First-principles data

At the r2SCAN+rVV10 level, monoclinic AuBaBiPtSb in P21/m, no. 11 shows a main component Vzz of the EFG tensor at Ba of 2.72 ×10²¹ V/m², an electric field gradient asymmetry η at the barium nucleus of 0.02, a magnitude of CQ(Ba) of 15.5 MHz, a highest NQR transition frequency for Ba of 7.77 MHz, a main component Vzz of the EFG tensor at Bi of -31.3 ×10²¹ V/m² and an electric field gradient asymmetry η at the bismuth nucleus of 0.00. At the r2SCAN level, rhombohedral Ag2F6RhTl in R-3, no. 148 shows a splitting of the top two valence bands of 0.16 eV. According to HSE06, α-zirconium sulfate has a calculated Eg of 5.5 eV. According to r2SCAN, HfTaN2 in Pbcm has a C44 of 152 GPa, a C55 of 145 GPa and a C66 of 213 GPa. At the r2SCAN+rVV10 shifted to the HSE06 gap level, Sr4BiSe2I in P2/m shows a calculated E_onset − Eg of 0.08 eV, an energy at which direct absorption first reaches 10 per micrometre of 2.26 eV, a direct absorption coefficient at 589 nm of 7.3 per μm and an ideal solar cell efficiency η (thickness L = 0.5 μm, direct absorption) of 16.5 %. At the HSE06 level, monoclinic Ba3Cl3N in C2/m, no. 12 shows a calculated direct gap Eg^dir of 2.72 eV and a calculated band gap with SOC of 2.60 eV. At the r2SCAN+rVV10 level, orthorhombic Al2K3Sb3 in Cmcm, no. 63 shows a shortest Al–Sb bond length of 2.65 Å and a shortest K–Sb bond length of 3.41 Å. According to r2SCAN+rVV10, triclinic PbC12N4H10Br2 in P-1, no. 2 has a C11 of 12.7 GPa, a C12 of 6.0 GPa, a C13 of 5.3 GPa, a C22 of 46.9 GPa, a C23 of 21.1 GPa and a C33 of 15.6 GPa. According to r2SCAN, tetragonal AuRh2Ru in P4/mmm, no. 123 has an imaginary dielectric function ε2 (interband only) at 0.5 eV of 167, an imaginary dielectric function ε2 (interband only) at 0.75 eV of 111, an imaginary dielectric function ε2 (interband only) at 1 eV of 99, an imaginary dielectric function ε2 (interband only) at 1.25 eV of 71, an imaginary dielectric function ε2 (interband only) at 1.5 eV of 52 and an imaginary dielectric function ε2 (interband only) at 2 eV of 30. At the r2SCAN level, Na6Zn(SO4)4·2H2O in P-1 shows an electron effective mass of 0.53 m0. At the r2SCAN level, orthorhombic BeS5Sr2Zr in Cmc21, no. 36 shows a shortest Be–S bond length of 2.04 Å, a shortest Zr–S bond length of 2.51 Å and a shortest Sr–S bond length of 2.90 Å. According to r2SCAN, monoclinic InSr5 in C2/m, no. 12 has a Drude plasma energy ħΩ_p of 1.98 eV, an rms electron group velocity at EF of 3.17 ×10⁵ m/s, a ρλ of 46.3 ×10⁻¹⁶ Ω m², a minimum plasma energy ħω_p of 1.21 eV, a maximum plasma frequency of 2.75 eV and a ρ0λ along the best axis of 30.7 ×10⁻¹⁶ Ω m². At the r2SCAN level, tetragonal Ga2Pt2Sr in P4/nmm, no. 129 shows a ħω_p (intraband, unscreened) of 4.75 eV, a smallest principal Drude plasma energy ħω_p of 3.18 eV, a lowest volume plasmon energy Ep of 12.73 eV, a plasmonic quality factor −ε1/ε2 at 633 nm of 0.65, an absorptance averaged over the solar spectrum in the opaque limit of 33 % and a T_vis of a 10 nm film of 33 %. At the r2SCAN+rVV10 level, monoclinic AcPuRb2S4 in P2/m, no. 10 shows a shortest Pu–S bond length of 2.84 Å, a shortest Ac–S bond length of 2.98 Å and a shortest Rb–S bond length of 3.31 Å. At the r2SCAN+U level, monoclinic potassium cobalt formate in C2/c, no. 15 shows a number of electrons in occupied 2p states per C atom of 2.0, a centre of gravity of the occupied C 2p states with respect to the top of the valence band of -6.49 eV, a number of electrons in occupied 2p states per O atom of 4.8 and a centre of gravity of the occupied O 2p states with respect to the top of the valence band of -3.65 eV. At the r2SCAN+SOC level, cubic Co6Y12Zn in Im-3, no. 204 shows an orbital moment of Y for a-axis magnetisation of -0.004 Bohr magnetons and an orbital moment of Co for a-axis magnetisation of 0.045 Bohr magnetons. At the r2SCAN level, orthorhombic In2N4Sr5 in Cmce, no. 64 shows a volume scaling exponent of the magnetic moment of 0.40 and a bulk modulus of elasticity of 58.2 GPa. At the r2SCAN level, tetragonal As2RaRu2 in I4/mmm, no. 139 shows a heat of formation of -0.8 eV per atom. At the r2SCAN+rVV10 level, trigonal B2O6Pb2Sr in P-3, no. 147 shows a conduction-band density-of-states effective mass of 3.2 m0, an effective density of states in the conduction band at 300 K of 1.5e+20 per cm³, a splitting between the lowest and second-lowest conduction bands of 0.96 eV, a hole effective mass of 4.1 m0, a m*_DOS,h of 12 m0 and a NV (300 K) of 1.1e+21 per cm³. According to r2SCAN, Sr2AuZn4Si3 in P-4m2 has a worst-axis ρ0λ of 51.0 ×10⁻¹⁶ Ω m². At the r2SCAN level, HfPtAl in P-62m shows a density of states at the Fermi energy of 0.65 per eV per atom. At the r2SCAN level, tetragonal Al5Pd2Zr in I4/mmm, no. 139 shows a Drude plasma energy ħΩ_p of 3.98 eV, an rms electron group velocity at EF of 7.24 ×10⁵ m/s, a ρλ of 23.2 ×10⁻¹⁶ Ω m², a minimum plasma energy ħω_p of 2.69 eV, a maximum plasma frequency of 4.49 eV and a ρ0λ along the best axis of 18.6 ×10⁻¹⁶ Ω m². At the r2SCAN+rVV10 level, orthorhombic AgCl3Cs2 in Pnma, no. 62 shows an electron effective mass along [010] of 0.38 m0, a conduction-band effective mass along c of 0.52 m0 and an electron effective mass along the a axis of 0.56 m0. According to r2SCAN+rVV10, Rh3Au2Bi8 in Cmmm has a hyperbolic bandwidth of 0.00 eV and an average interband ε₂ between 800 and 2500 nm of 42. According to r2SCAN+rVV10, the 237Np Mössbauer spectrum of Tl4NpSe4 in C2/m has a chemical isomer shift of neptunium with respect to NpAl2 of -1 mm/s. At the r2SCAN level, triclinic CsC4O3N2H4I in P-1, no. 2 shows a C44 of 10.5 GPa, a C55 of 3.0 GPa, a C66 of 4.2 GPa, a C14 of -0.1 GPa, a C15 of -0.8 GPa and a C16 of 1.2 GPa. According to r2SCAN, tetragonal FeGaMnZn in I-4m2, no. 119 has a net magnetization of 1.3 Bohr magnetons per atom. According to r2SCAN, Rh6Ga5Al in Immm has a reflectance at a wavelength of 450 nm of 47 %, a reflectance at a wavelength of 550 nm of 44 %, a reflectance at a wavelength of 633 nm of 42 % and a reflectance at a wavelength of 650 nm of 42 %. According to r2SCAN+rVV10 shifted to the HSE06 gap, orthorhombic Na2(NH3)3BC3N3 in Cmc21, no. 36 has a RI (long-wavelength limit) of 1.69, a high-frequency dielectric constant of 2.85, a real refractive index (589 nm) of 1.75, a long-wavelength Δn of 0.148, a double refraction for 589 nm light of 0.182 and a V-number of 14. According to r2SCAN, rhombohedral AlO6RuSr2 in R-3m, no. 166 has a largest sphere-integrated spin magnetisation of 1.44 Bohr magnetons. According to r2SCAN+U, monoclinic Ac2O6TiV in P21/c, no. 14 has a ΔE_hull of 0.0 meV atom⁻¹, a ρ of 8.36 g/cm³ and a formation enthalpy with spin-orbit coupling of -3.446 eV per atom. According to r2SCAN, monoclinic NbP12Ru2 in C2/c, no. 15 has a C46 of 15.8 GPa.